Computed values

[PBEsol+DMFT] Hf2Rh6C (Fm-3m): largest screened d-shell local moment in the paramagnetic phase = 0.079 μB, max. d-shell μ_inst = 1.258 μB, mass enhancement m*/m = 1.157